Simulation summary

Nd2 S5 Sn1 in Pbam (600 K) was studied in r2SCAN, where its 50% thermal conductivity accumulation frequency equals 64 1/cm and its 90% thermal conductivity accumulation frequency equals 144 1/cm.
Within HSE06 with spin–orbit coupling, holes in thallium(I) carbonate in C2/m is found to have a Seebeck coefficient (1e+18 cm⁻³ doping, 600 K) of 724 μV K⁻¹, a Seebeck coefficient (1e+19 cm⁻³ doping, 600 K) of 526 μV K⁻¹, a Seebeck coefficient (1e+20 cm⁻³ doping, 600 K) of 330 μV K⁻¹ and a Seebeck coefficient (1e+21 cm⁻³ doping, 600 K) of 148 μV K⁻¹.